r2SCAN+rVV10 gives a surface Hf atom (bonded to 6 O, and to N of the adsorbate; 1.5 Å below the adsorbate-free surface's top heavy atom) beside the adsorbed product of the step O-H* + SiH2(NEt2)2 → O-SiH2(NEt2)* + HNEt2 on hydroxylated monoclinic HfO2(-111), with 2.3 terminal OH and 2.3 bridging OH per nm² (coverage 0.76 per nm²) (remark: the product may have lower forms) a shortest Hf–O bond of 2.07 Å, a longest Hf-O bond distance of 2.21 Å and a r(Hf_surf–N_ads) of 2.62 Å.